Simulation summary

Sc5PtSb3 [P63/mcm], on the lattice of Sc5NiSb3; DFT-PBE; DOS near EF (about ±0.4 eV): 0.912 states/eV per atom
Ti3Co3GeSi2 [P-6]; DFT-PBE; DOS near EF (about ±0.2 eV): 0.805 states/eV per atom; spin polarization near the Fermi level: 4.36 %; maximum atom-resolved spin moment: 0.118 μB
platinum monosilicide (PtSi) [P4/nmm]; DFT-PBE; density ρ: 12.51 g/cm³; c: 4.980 angstrom; ⟨d⟩ from the Pt site to its 10 NNs: 2.728 angstrom [measured: PtSi (MnP type, Pnma): density = 12.4 g/cm³]
BAlN2 [P-6m2]; PBE0@PBE; calculated VBM–CBM gap: 4.83 eV
Ce3ZrO8 [C2/m], -1.5% biaxial strain in the (100) plane; PET-OMat-S (machine-learned potential); elastic strain energy: 4.205 meV/atom; average in-plane normal stress (+ tensile, − compressive): -3.506 GPa
Ba2PbSnO6 [P4/mmm], +0.5% uniaxial strain along [110]; PET-OMAD-S (machine-learned potential); V/N: 15.0 A^3/atom
rutile-type calcium dibromide; DFT (r2SCAN); calculated VBM–CBM gap: 5.01 eV
Li2BiNbO6 [R-3], at 2 GPa; DFT-PBE; lattice parameter a: 5.238 angstrom; c: 14.38 angstrom; density ρ: 6.006 g/cm³; average nearest-neighbor distance: 1.970 angstrom